Relaxed structures from a DFT study of interstitial O near the interface of Al2O3 on GaN(0001)

They can include metastable forms and reference structures, such as a clean host or a free molecule. Learned potentials proposed many of the starting structures, and made any amorphous part.

A periodic cell (Al52Ga75H4N75O80, charge +2), relaxed in r2SCAN:
286
Lattice="11.4785 0 0 -0.4415 11.47 0 -0.3313 -0.3754 23.6772" pbc="T T T"
N 7.822 5.508 0.012
N 0.789 10.094 0.03
N 8.722 2.464 0.086
N 2.529 4.003 0.055
N 10.938 4.8 0.117
N 6.952 8.565 0.143
N 6.532 0.181 0.223
N 0.341 1.684 0.162
N 4.731 6.272 0.159
N 1.678 7.081 0.225
N 3.897 9.372 0.18
N 10.033 7.869 0.259
N 9.147 10.907 0.275
Ga 7.343 3.745 0.647
Ga 5.152 1.491 0.657
Ga 2.159 2.198 0.68
Ga 10.465 2.985 0.69
Ga 4.31 4.473 0.731
Ga 1.248 5.258 0.724
Ga 9.526 6.053 0.696
Ga 2.539 10.634 0.728
Ga 8.288 0.743 0.834
Ga 6.529 6.768 0.751
Ga 3.473 7.586 0.801
Ga 0.333 8.367 0.809
Ga 5.658 9.839 0.809
Ga 10.962 11.338 0.779
Ga 8.667 9.107 0.862
N 5.183 1.45 2.657
N 2.112 2.205 2.664
N 10.504 2.963 2.679
N 7.4 3.741 2.667
N 4.304 4.494 2.705
N 1.235 5.267 2.703
N 9.543 6.082 2.651
N 6.503 6.806 2.719
N 3.416 7.567 2.748
N 2.533 10.626 2.701
N 10.952 11.377 2.729
N 8.284 0.713 2.77
N 0.342 8.327 2.757
N 8.705 9.117 2.793
N 5.637 9.868 2.752
Ga 10.896 4.795 2.971
Ga 3.435 0.935 3.33
Ga 0.365 1.692 3.342
Ga 5.643 3.218 3.315
Ga 2.553 3.97 3.342
Ga 7.806 5.517 3.324
Ga 4.743 6.28 3.339
Ga 6.505 0.195 3.351
Ga 8.729 2.5 3.354
Ga 1.658 7.044 3.38
Ga 10.04 7.838 3.354
Ga 6.942 8.584 3.387
Ga 3.862 9.362 3.355
Ga 0.794 10.11 3.386
Ga 9.174 10.904 3.379
O 10.522 5.137 4.893
N 6.523 0.182 5.307
N 3.443 0.919 5.296
N 0.399 1.604 5.309
N 8.768 2.479 5.324
N 5.686 3.213 5.284
N 2.62 3.941 5.311
N 7.772 5.546 5.293
N 4.728 6.289 5.302
N 1.655 7.018 5.341
N 10.033 7.885 5.321
N 6.955 8.6 5.338
N 3.867 9.354 5.312
N 0.8 10.063 5.337
N 9.188 10.912 5.336
N -0.173 4.398 5.672
Ga 5.197 1.444 5.945
Ga 4.382 4.482 5.928
Ga 8.273 0.683 5.961
Ga 2.137 2.17 5.983
Ga 7.432 3.742 5.958
Ga 9.363 6.266 6.023
Ga 6.46 6.829 5.951
Ga 3.428 7.585 5.952
Ga 0.342 8.298 5.998
Ga 8.711 9.159 5.976
Ga 5.624 9.88 5.954
Ga 2.551 10.619 5.973
Ga -0.506 11.317 5.999
Ga 10.511 2.702 6.083
Ga 1.479 5.274 6.103
N 8.302 0.663 7.913
N 5.187 1.444 7.892
N 2.11 2.187 7.943
N 7.437 3.733 7.903
N 4.335 4.501 7.871
N 9.617 6.015 7.895
N 6.546 6.81 7.891
N 3.433 7.568 7.899
N 0.356 8.294 7.946
N 8.771 9.088 7.921
N 5.637 9.877 7.899
N 2.54 10.618 7.922
N -0.06 -0.117 7.954
N 10.53 2.896 8.007
N 1.276 5.253 8.031
Ga 5.655 3.223 8.513
Ga 4.775 6.294 8.503
Ga 6.983 8.614 8.525
Ga 3.874 9.357 8.549
Ga 6.52 0.192 8.56
Ga 3.442 0.914 8.595
Ga 8.729 2.432 8.583
Ga 2.618 3.942 8.593
Ga 10.927 4.729 8.57
Ga 7.84 5.518 8.58
Ga 1.697 7.068 8.624
Ga 10.078 7.793 8.611
Ga 0.804 10.066 8.631
Ga 9.204 10.874 8.594
Ga 0.388 1.627 8.681
N 5.649 3.251 10.43
N 4.791 6.316 10.417
N 6.997 8.663 10.448
N 6.501 0.243 10.499
N 3.413 0.917 10.543
N 8.749 2.443 10.505
N 2.622 3.961 10.533
N 10.885 4.739 10.538
N 7.826 5.532 10.523
N 10.078 7.747 10.546
N 3.862 9.37 10.481
N 9.229 10.881 10.532
N 1.709 7.029 10.584
N 0.811 10.01 10.587
N 0.367 1.623 10.653
Ga 1.234 5.209 11.016
Ga 7.402 3.719 11.072
Ga 4.396 4.553 11.093
Ga 6.519 6.868 11.089
Ga 3.502 7.586 11.109
Ga 8.778 9.106 11.111
Ga 5.639 9.919 11.073
Ga 8.286 0.657 11.198
Ga 5.163 1.517 11.175
Ga 2.146 2.201 11.247
Ga 10.489 2.925 11.16
Ga 2.547 10.606 11.225
Ga 9.548 6.015 11.294
Ga 0.346 8.236 11.285
Ga -0.502 11.263 11.326
H 8.311 0.581 12.729
O 1.095 5.035 12.838
O 6.6 7.391 12.84
O 4.809 1.941 12.932
O 7.325 3.371 12.881
O 4.795 4.785 12.919
O 3.898 7.508 12.897
O 9.086 8.964 12.928
O 5.342 10.001 12.879
O 1.837 2.462 13.066
O 10.396 3.011 13.082
O 9.045 6.129 13.135
O -0.24 10.712 13.105
O 2.562 10.838 13.095
O 0.231 7.856 13.171
Al 8.155 7.675 13.683
Al 5.607 3.309 13.755
Al 0.502 3.606 13.809
Al 5.309 8.388 13.822
Al 8.73 2.909 13.9
Al 4.042 6.066 13.929
Al 4.172 10.898 13.943
Al 0.846 6.383 13.951
Al 10.576 9.207 14.094
Al 1.139 11.147 14.328
Al 2.827 2.411 14.561
O 8.654 1.329 14.743
O -0.283 5.231 14.828
O 2.439 6.195 14.759
Al 9.347 5.736 14.924
O 6.97 8.629 14.858
O 5.533 0.484 15.006
O 4.117 3.606 14.988
O 4.258 9.427 14.974
O 5.092 6.862 15.068
O 9.65 7.628 15.101
O 3.04 0.745 15.22
O 0.418 0.79 15.191
O 6.657 2.984 15.226
O 8.983 4.019 15.195
O 0.711 9.624 15.235
O 9.442 10.251 15.226
Al 10.144 0.508 15.38
O 1.35 3.159 15.376
Al 7.024 1.179 15.593
O 7.539 5.952 15.647
Al 7.957 9.652 15.953
Al 6.508 7.325 16.137
Al 7.459 4.233 16.289
Al 4.499 0.847 16.499
Al 2.43 6.506 16.506
Al 0.614 1.991 16.65
Al -0.146 5.083 16.635
O 7.251 11.108 16.563
Al 4.337 3.973 16.721
Al 4.076 9.171 16.664
O 10.316 1.467 16.844
O 2.598 8.226 16.849
O 0.745 6.536 16.868
Al 0.976 9.087 16.891
O 9.739 5.832 16.965
Al 9.618 7.617 17.026
O 7.969 8.278 17.088
O 6.139 1.455 17.205
O 3.798 2.376 17.261
O 5.913 4.543 17.354
O 3.213 5.214 17.416
O 5.331 8.067 17.352
O 10.762 8.909 17.436
O 0 3.581 17.523
O 3.975 10.764 17.46
O 8.49 3.836 17.778
Al 9.534 2.47 18.035
Al 7.131 0.381 18.082
O 1.51 1.417 18.132
O 1.55 9.86 18.472
Al 9.052 5.372 18.698
O 8.476 1.2 18.766
Al 3.265 2.319 18.943
O 9.689 7.224 19.009
Al 5.064 7.688 19.063
Al 10.267 9.325 19.11
Al 1.528 -0.016 19.204
Al 5.873 4.649 19.178
O 5.898 10.804 19.253
O -0.635 11.038 19.3
Al 0.297 3.474 19.389
O 2.122 3.683 19.374
Al 2.915 5.329 19.367
O 4.634 6.023 19.42
O 1.657 6.65 19.447
O 3.74 8.822 19.434
O 8.676 10.135 19.355
Al 4.086 10.662 19.358
O 10.546 2.209 19.503
O 10.685 4.961 19.488
O 3.386 0.61 19.6
O 4.785 3.282 19.648
Al 1.936 8.454 19.646
Al 9.853 0.511 19.673
O 7.514 5.222 19.696
Al -0.203 6.679 19.817
O 6.491 8.103 19.938
Al 7.106 9.696 19.859
O 0.103 8.517 20.079
O 1.572 -0.27 21.137
O 6.709 2.087 21.328
O 0.518 3.615 21.321
O 3.024 5.152 21.299
O 3.975 10.632 21.328
O 9.313 0.646 21.407
Al 5.219 2.945 21.516
O 5.783 4.772 21.522
O 2.029 8.654 21.47
O 3.405 2.29 21.552
O 8.939 3.87 21.576
Al 7.577 5.142 21.611
O 10.783 6.34 21.565
O 7.233 9.767 21.633
Al 3.162 0.464 21.66
O 8.012 6.928 21.72
O 4.822 7.648 21.745
O 10.02 9.291 21.731
Al 0.468 9.602 21.749
Al 2.228 3.643 21.829
Al 8.327 2.14 21.865
Al 10.59 4.535 21.874
Al 6.621 8.079 21.873
Al 4.463 5.904 21.965
Al 3.657 9.011 21.995
Al 9.619 7.556 22.105
Al 8.752 10.496 22.128
H 0.008 1.271 22.817
H 6.234 -0.223 22.878
H 1.352 6.753 22.882
N 3.088 0.516 23.647
N 5.255 2.869 23.648

A periodic cell (Al52Ga75H4N75O80), relaxed in r2SCAN:
286
Lattice="11.4785 0 0 -0.4415 11.47 0 -0.3313 -0.3754 23.6772" pbc="T T T"
N 7.874 5.509 0.036
N 0.795 10.115 0.015
N 8.748 2.474 0.107
N 2.528 4.025 0.09
N 10.965 4.804 0.132
N 4.768 6.27 0.141
N 6.967 8.567 0.139
N 6.546 0.195 0.219
N 0.34 1.709 0.186
N 1.693 7.083 0.244
N 3.917 9.397 0.158
N 10.041 7.843 0.274
N 9.158 10.902 0.274
Ga 5.164 1.501 0.67
Ga 2.16 2.211 0.707
Ga 7.361 3.752 0.673
Ga 4.319 4.485 0.749
Ga 2.548 10.642 0.73
Ga 8.306 0.748 0.842
Ga 10.48 3.027 0.774
Ga 1.231 5.265 0.818
Ga 9.586 6.018 0.811
Ga 6.567 6.762 0.764
Ga 3.515 7.598 0.76
Ga 0.334 8.387 0.797
Ga 5.679 9.849 0.809
Ga 10.966 11.359 0.788
Ga 8.687 9.098 0.877
N 5.187 1.46 2.66
N 2.11 2.224 2.679
N 10.506 2.995 2.722
N 7.398 3.744 2.674
N 4.309 4.507 2.715
N 6.549 6.798 2.725
N 3.511 7.602 2.677
N 0.337 8.377 2.72
N 5.667 9.88 2.743
N 2.543 10.636 2.696
N 10.948 11.402 2.728
N 8.291 0.708 2.766
N 1.244 5.316 2.773
N 9.629 6.028 2.764
N 8.725 9.108 2.797
Ga 3.434 0.95 3.335
Ga 5.642 3.231 3.335
Ga 4.778 6.29 3.344
Ga 1.73 7.146 3.26
Ga 6.514 0.204 3.359
Ga 0.348 1.716 3.362
Ga 8.727 2.497 3.366
Ga 2.549 4.001 3.365
Ga 10.955 4.765 3.425
Ga 7.854 5.511 3.365
Ga 10.064 7.823 3.388
Ga 6.961 8.583 3.396
Ga 3.893 9.384 3.351
Ga 0.79 10.142 3.392
Ga 9.178 10.899 3.392
N 1.871 7.55 5.126
N 6.508 0.19 5.309
N 3.434 0.921 5.295
N 0.332 1.704 5.325
N 8.681 2.435 5.321
N 5.634 3.229 5.298
N 2.551 3.931 5.331
N 7.861 5.516 5.317
N 4.782 6.278 5.304
N 10.018 7.847 5.334
N 6.95 8.592 5.341
N 3.909 9.4 5.303
N 0.755 10.203 5.333
N 9.165 10.893 5.344
N 10.831 4.609 5.368
O 0.861 6.549 5.506
Ga 5.184 1.45 5.948
Ga 4.312 4.499 5.94
Ga 6.551 6.79 5.948
Ga 11.361 -0.053 6
Ga 8.258 0.667 5.967
Ga 2.11 2.136 5.981
Ga 10.421 2.876 6.004
Ga 7.399 3.741 5.955
Ga 9.638 6.028 5.964
Ga 3.553 7.616 5.968
Ga 0.282 8.439 5.986
Ga 8.716 9.105 5.971
Ga 5.646 9.891 5.958
Ga 2.542 10.616 5.961
Ga 1.107 4.877 6.132
N 8.278 0.65 7.922
N 5.17 1.438 7.898
N 2.092 2.167 7.945
N 7.413 3.728 7.909
N 4.308 4.492 7.883
N 9.614 6.007 7.922
N 6.539 6.801 7.895
N 3.428 7.545 7.898
N 0.349 8.307 7.926
N 8.757 9.081 7.925
N 5.624 9.867 7.908
N 2.531 10.607 7.916
N -0.085 -0.109 7.959
N 10.497 2.913 7.967
N 1.206 5.167 8.041
Ga 5.636 3.218 8.511
Ga 4.772 6.278 8.499
Ga 1.662 7.016 8.535
Ga 6.973 8.604 8.518
Ga 3.856 9.345 8.543
Ga 6.5 0.186 8.564
Ga 3.424 0.903 8.589
Ga 8.716 2.426 8.565
Ga 2.593 3.925 8.595
Ga 10.867 4.711 8.622
Ga 7.843 5.519 8.559
Ga 10.064 7.777 8.579
Ga 0.789 10.072 8.616
Ga 9.184 10.867 8.586
Ga 0.342 1.647 8.65
N 5.631 3.24 10.438
N 4.778 6.303 10.418
N 6.983 8.653 10.45
N 6.479 0.234 10.509
N 3.398 0.906 10.546
N 8.731 2.431 10.501
N 2.608 3.948 10.542
N 7.811 5.522 10.524
N 1.69 7.006 10.534
N 10.066 7.74 10.535
N 3.846 9.356 10.481
N 9.21 10.875 10.532
N 0.344 1.62 10.644
N 10.861 4.723 10.585
N 0.799 10.005 10.579
Ga 1.221 5.196 11.003
Ga 7.39 3.709 11.059
Ga 4.382 4.542 11.087
Ga 6.506 6.858 11.075
Ga 3.478 7.566 11.081
Ga 8.77 9.096 11.09
Ga 5.625 9.907 11.063
Ga 8.269 0.647 11.193
Ga 5.144 1.508 11.176
Ga 2.124 2.187 11.228
Ga 10.467 2.905 11.163
Ga 0.339 8.218 11.242
Ga 2.535 10.594 11.212
Ga 9.528 6.012 11.284
Ga -0.516 11.254 11.302
H 8.287 0.578 12.726
O 1.109 5.023 12.839
O 6.574 7.383 12.837
O 4.789 1.936 12.949
O 7.316 3.367 12.883
O 4.78 4.779 12.923
O 3.868 7.498 12.887
O 9.07 8.956 12.92
O 5.324 9.992 12.878
O 1.83 2.442 13.062
O 10.394 2.995 13.096
O 9.025 6.131 13.139
O -0.253 10.702 13.096
O 2.553 10.837 13.094
O 0.226 7.848 13.155
Al 5.604 3.308 13.75
Al 8.131 7.672 13.664
Al 0.508 3.589 13.798
Al 5.283 8.38 13.807
Al 8.725 2.906 13.895
Al 4.022 6.062 13.923
Al 0.839 6.377 13.934
Al 4.163 10.898 13.941
Al 10.565 9.196 14.068
Al 1.128 11.141 14.302
Al 2.84 2.405 14.541
O 8.65 1.333 14.753
O -0.291 5.237 14.826
O 2.422 6.199 14.768
Al 9.338 5.742 14.917
O 6.96 8.624 14.853
O 5.535 0.471 15.013
O 4.116 3.606 14.997
O 4.241 9.421 14.973
O 5.076 6.86 15.063
O 9.653 7.629 15.101
O 3.044 0.747 15.225
O 0.414 0.789 15.168
O 6.648 2.982 15.233
O 8.977 4.021 15.192
O 0.712 9.63 15.23
O 9.437 10.245 15.213
Al 10.141 0.5 15.366
O 1.355 3.154 15.371
Al 7.022 1.177 15.594
O 7.525 5.947 15.648
Al 7.955 9.645 15.942
Al 6.497 7.322 16.126
Al 7.461 4.227 16.294
Al 4.499 0.846 16.501
Al 2.415 6.496 16.515
Al 0.618 1.971 16.633
Al -0.166 5.061 16.631
O 7.255 11.1 16.561
Al 4.349 3.973 16.726
Al 4.064 9.163 16.664
O 10.323 1.428 16.845
O 0.744 6.483 16.92
O 2.578 8.222 16.852
Al 0.977 9.123 16.891
O 9.725 5.834 16.957
Al 9.622 7.619 17.02
O 7.969 8.275 17.081
O 6.145 1.446 17.209
O 3.814 2.378 17.276
O 5.323 8.06 17.348
O 5.924 4.535 17.372
O 3.237 5.225 17.417
O 10.77 8.913 17.433
O -0.039 3.546 17.506
O 3.974 10.76 17.459
O 8.505 3.827 17.775
Al 9.575 2.473 18.023
Al 7.152 0.382 18.081
O 1.505 1.399 18.108
O 1.559 9.873 18.473
Al 9.062 5.37 18.694
O 8.496 1.207 18.759
Al 3.3 2.336 18.965
O 9.698 7.235 19
Al 5.071 7.689 19.065
Al 10.266 9.313 19.117
Al 1.529 -0.006 19.206
Al 5.896 4.648 19.204
O 5.906 10.81 19.25
O 2.128 3.689 19.335
O 8.677 10.136 19.342
O -0.631 11.028 19.313
Al 0.308 3.481 19.389
O 10.712 4.973 19.439
Al 2.928 5.329 19.372
O 4.649 6.022 19.429
O 3.749 8.828 19.426
Al 4.091 10.673 19.356
O 10.568 2.205 19.509
O 1.681 6.655 19.461
O 3.394 0.623 19.594
Al 1.944 8.46 19.644
Al 9.861 0.513 19.676
O 4.805 3.282 19.667
O 7.54 5.218 19.703
Al -0.19 6.677 19.808
O 6.503 8.104 19.929
Al 7.111 9.699 19.859
O 0.116 8.514 20.071
O 1.581 -0.258 21.132
O 6.736 2.098 21.341
O 0.54 3.64 21.314
O 3.046 5.142 21.298
O 3.981 10.648 21.314
O 9.322 0.64 21.409
O 5.815 4.777 21.517
O 2.041 8.673 21.461
O 3.403 2.304 21.554
Al 5.242 2.95 21.554
O 8.972 3.869 21.58
Al 7.611 5.14 21.647
O 10.787 6.328 21.551
O 7.239 9.77 21.628
Al 3.164 0.477 21.675
O 8.02 6.929 21.715
O 4.831 7.656 21.73
O 10.022 9.273 21.724
Al 0.475 9.612 21.751
Al 8.352 2.145 21.896
Al 2.235 3.658 21.879
Al 10.614 4.533 21.927
Al 6.633 8.08 21.881
Al 4.488 5.905 21.958
Al 3.671 9.026 21.986
Al 9.627 7.535 22.128
Al 8.763 10.488 22.135
H -0.01 1.317 22.842
H 6.247 -0.203 22.875
H 1.345 6.712 22.9
N 3.094 0.531 23.649
N 5.265 2.881 23.647

A periodic cell (Al52Ga75H4N75O80), relaxed in r2SCAN:
286
Lattice="11.4785 0 0 -0.4415 11.47 0 -0.3313 -0.3754 23.6772" pbc="T T T"
N 2.543 3.994 0.043
N 0.798 10.09 0.028
N 0.356 1.671 0.14
N 8.724 2.455 0.068
N 10.951 4.793 0.089
N 6.964 8.558 0.143
N 6.542 0.174 0.228
N 4.742 6.267 0.158
N 1.692 7.085 0.206
N 10.049 7.875 0.228
N 3.909 9.369 0.186
N 9.157 10.9 0.276
Ga 5.165 1.487 0.669
Ga 2.165 2.194 0.688
Ga 10.476 2.971 0.668
Ga 7.358 3.745 0.655
Ga 4.32 4.467 0.74
Ga 1.264 5.26 0.704
Ga 9.53 6.056 0.67
Ga 2.547 10.629 0.741
Ga 8.3 0.739 0.846
Ga 6.546 6.756 0.764
Ga 3.482 7.579 0.815
Ga 0.338 8.358 0.817
Ga 5.672 9.832 0.825
Ga 10.971 11.334 0.79
Ga 8.686 9.093 0.875
N 10.511 2.932 2.625
N 9.543 6.082 2.574
N 5.191 1.448 2.66
N 2.117 2.202 2.661
N 7.412 3.739 2.662
N 4.316 4.489 2.704
N 1.27 5.266 2.652
N 6.522 6.792 2.724
N 2.54 10.622 2.705
N 10.96 11.371 2.732
N 8.294 0.706 2.773
N 3.428 7.562 2.752
N 0.347 8.317 2.757
N 8.723 9.1 2.8
N 5.649 9.861 2.761
Ga 10.923 4.773 2.927
Ga 3.438 0.937 3.34
Ga 0.361 1.696 3.348
Ga 5.656 3.221 3.328
Ga 2.555 3.976 3.347
Ga 7.857 5.513 3.35
Ga 6.514 0.192 3.365
Ga 8.749 2.502 3.363
Ga 4.76 6.275 3.354
Ga 1.661 7.028 3.389
Ga 10.047 7.787 3.381
Ga 6.957 8.572 3.402
Ga 3.869 9.356 3.369
Ga 0.795 10.101 3.398
Ga 9.181 10.889 3.394
O 10.503 5.172 4.644
N 6.524 0.185 5.315
N 3.432 0.932 5.301
N 0.366 1.657 5.31
N 8.77 2.48 5.326
N 5.673 3.22 5.291
N 2.579 3.971 5.311
N 7.817 5.537 5.318
N 4.746 6.291 5.31
N 1.658 7.017 5.343
N 10.043 7.84 5.346
N 6.962 8.594 5.347
N 3.867 9.354 5.321
N 0.792 10.08 5.343
N 9.186 10.895 5.344
Ga 5.193 1.449 5.949
Ga 4.346 4.49 5.927
N 11.051 4.647 5.889
Ga 8.289 0.69 5.963
Ga 2.112 2.197 5.978
Ga 7.431 3.747 5.96
Ga 9.524 6.109 6.045
Ga 6.505 6.806 5.958
Ga 3.426 7.57 5.953
Ga 0.337 8.3 5.996
Ga 8.735 9.118 5.982
Ga 5.633 9.874 5.959
Ga 2.546 10.625 5.975
Ga -0.516 11.357 5.995
Ga 10.521 2.842 6.086
Ga 1.348 5.257 6.096
N 8.293 0.672 7.919
N 5.18 1.45 7.896
N 2.102 2.196 7.944
N 7.429 3.74 7.914
N 4.326 4.505 7.875
N 6.531 6.818 7.904
N 3.424 7.575 7.905
N 8.761 9.102 7.934
N 5.632 9.882 7.907
N 2.535 10.625 7.925
N -0.067 -0.107 7.955
N 10.524 2.9 8.035
N 9.575 6.053 7.987
N 0.347 8.301 7.953
N 1.27 5.258 8.055
Ga 5.648 3.231 8.511
Ga 4.762 6.3 8.498
Ga 6.977 8.619 8.524
Ga 3.867 9.363 8.544
Ga 6.514 0.201 8.558
Ga 3.43 0.927 8.587
Ga 8.731 2.442 8.585
Ga 2.6 3.958 8.587
Ga 10.904 4.749 8.559
Ga 7.823 5.532 8.593
Ga 1.686 7.065 8.617
Ga 10.062 7.808 8.621
Ga 0.795 10.073 8.62
Ga 9.195 10.886 8.588
Ga 0.37 1.643 8.674
N 5.637 3.254 10.438
N 4.777 6.32 10.421
N 6.49 0.247 10.504
N 3.406 0.922 10.543
N 8.733 2.446 10.518
N 2.613 3.964 10.541
N 7.805 5.532 10.549
N 6.99 8.666 10.457
N 3.855 9.373 10.485
N 9.219 10.891 10.536
N 10.874 4.745 10.557
N 1.699 7.035 10.593
N 10.072 7.764 10.569
N 0.805 10.019 10.586
N 0.359 1.627 10.661
Ga 1.224 5.211 11.004
Ga 10.48 2.93 11.146
Ga 7.391 3.719 11.073
Ga 4.385 4.556 11.086
Ga 6.506 6.871 11.084
Ga 3.491 7.589 11.102
Ga 8.771 9.116 11.108
Ga 5.633 9.923 11.064
Ga 8.276 0.661 11.2
Ga 5.153 1.52 11.171
Ga 2.137 2.205 11.233
Ga 2.542 10.612 11.211
Ga 9.538 6.02 11.28
Ga 0.342 8.244 11.277
Ga -0.508 11.268 11.313
H 8.288 0.574 12.732
O 1.103 5.029 12.841
O 6.58 7.391 12.846
O 4.802 1.935 12.946
O 7.317 3.371 12.895
O 4.784 4.785 12.925
O 3.882 7.51 12.902
O 9.069 8.974 12.938
O 5.337 10 12.88
O 1.837 2.453 13.068
O 10.398 3.005 13.09
O 9.032 6.139 13.142
O -0.249 10.708 13.105
O 2.557 10.844 13.095
O 0.225 7.861 13.182
Al 8.139 7.678 13.671
Al 5.604 3.31 13.751
Al 0.509 3.594 13.796
Al 5.294 8.388 13.813
Al 8.735 2.908 13.892
Al 4.029 6.067 13.927
Al 0.84 6.38 13.939
Al 4.17 10.902 13.935
Al 10.568 9.205 14.082
Al 1.133 11.149 14.31
Al 2.833 2.411 14.552
O 8.651 1.338 14.758
O -0.292 5.241 14.828
O 2.425 6.2 14.767
Al 9.338 5.742 14.916
O 6.963 8.627 14.863
O 5.531 0.475 15.014
O 4.113 3.608 14.996
O 4.245 9.427 14.973
O 5.079 6.861 15.073
O 9.649 7.63 15.111
O 0.413 0.796 15.174
O 3.036 0.752 15.23
O 6.641 2.984 15.24
O 8.976 4.022 15.192
O 0.715 9.64 15.241
O 9.442 10.248 15.23
Al 10.141 0.505 15.371
O 1.349 3.161 15.376
Al 7.019 1.181 15.595
O 7.529 5.949 15.655
Al 7.956 9.646 15.952
Al 6.5 7.323 16.131
Al 7.458 4.229 16.293
Al 4.495 0.842 16.5
Al 2.417 6.493 16.514
Al 0.616 1.976 16.638
Al -0.163 5.061 16.628
O 7.249 11.102 16.562
Al 4.347 3.968 16.725
Al 4.066 9.162 16.66
O 10.322 1.433 16.851
O 0.746 6.484 16.919
O 2.582 8.219 16.851
Al 0.979 9.117 16.895
O 9.73 5.83 16.966
Al 9.621 7.616 17.023
O 7.969 8.276 17.09
O 6.137 1.446 17.212
O 3.805 2.373 17.269
O 5.92 4.537 17.368
O 3.228 5.215 17.415
O 5.327 8.066 17.35
O 10.773 8.904 17.44
O -0.032 3.552 17.511
O 3.973 10.756 17.458
O 8.498 3.826 17.776
Al 9.558 2.468 18.025
Al 7.14 0.378 18.082
O 1.505 1.406 18.123
O 1.559 9.868 18.476
Al 9.056 5.367 18.694
O 8.485 1.202 18.759
Al 3.287 2.322 18.955
O 9.696 7.228 19.008
Al 5.069 7.688 19.062
Al 10.269 9.313 19.12
Al 1.531 -0.012 19.209
Al 5.879 4.649 19.197
O 2.126 3.681 19.346
O 8.675 10.132 19.332
O 5.902 10.802 19.252
O -0.631 11.028 19.308
Al 0.305 3.466 19.381
Al 2.927 5.324 19.365
O 4.64 6.025 19.415
O 3.744 8.821 19.423
Al 4.089 10.659 19.355
O 10.558 2.198 19.504
O 10.699 4.958 19.461
O 1.678 6.648 19.457
O 3.392 0.607 19.592
O 4.788 3.282 19.649
Al 1.945 8.453 19.647
Al 9.856 0.504 19.666
O 7.525 5.224 19.691
Al -0.188 6.671 19.8
O 6.495 8.103 19.934
Al 7.112 9.694 19.858
O 0.119 8.507 20.071
O 1.58 -0.267 21.137
O 6.714 2.086 21.304
O 0.533 3.618 21.3
O 3.038 5.14 21.291
O 3.98 10.627 21.322
O 9.311 0.637 21.396
O 3.408 2.283 21.536
Al 5.228 2.942 21.533
O 5.788 4.772 21.495
O 10.788 6.332 21.54
O 2.04 8.661 21.468
O 8.949 3.863 21.553
Al 7.585 5.14 21.62
O 7.244 9.764 21.629
Al 3.17 0.46 21.674
O 8.022 6.931 21.703
O 4.828 7.646 21.739
O 10.028 9.298 21.701
Al 2.237 3.637 21.835
Al 0.478 9.605 21.758
Al 8.328 2.137 21.859
Al 10.599 4.528 21.869
Al 6.63 8.076 21.882
Al 4.47 5.9 21.972
Al 3.666 9.009 22.009
Al 9.631 7.557 22.085
Al 8.76 10.495 22.136
H 0.039 1.243 22.797
H 6.246 -0.231 22.884
H 1.369 6.776 22.865
N 3.099 0.512 23.646
N 5.264 2.865 23.636
N 7.493 5.125 23.651
